Computed values

- ζ′-Ag2Ga: r2SCAN+rVV10 DOS near E_F (about ±0.4 eV) 0.304 states/eV per atom
- ScPdAuAg in I-4m2, neutral Sc on the Au site (ScAu), 32-atom cell, from the pure elements: HSE06 (remark: doubtful: it includes the strain energy of another functional's geometry) formation energy 0.78 eV
- BaVS3 in Cmc21, (110) surface, 23.0 Å film: HSE06 largest atomic spin magnetic moment 1.095 Bohr magnetons
- Ga5Al3P8 in Cm, N-on-P substitution (NP) (site 4 of 8), 1 in 16: HSE06 (remark: doubtful: it includes the strain energy of another functional's geometry) substitutional energy 1.11 eV
- Au7Zn in Fm-3m, In substituting for Zn, 1 in 4: MS-B86bl DOS near E_F (about ±0.4 eV) 0.315 states/eV per atom
- 2H-WS2, Zr-on-W substitution (ZrW), 1 in 8: LDA largest atomic spin magnetic moment 0.000 Bohr magnetons
- NpOI in P4/nmm, 2D sheet, 1 layer: r2SCAN+D3(BJ) (remark: doubtful) DOS near E_F (about ±0.2 eV) 1.044 states/eV per atom, DOS spin polarization near E_F 100 %
- orthorhombic LuFeO3 in Pnma, (100) surface plane, 8.3 Å film: HSE12s IP 6.59 eV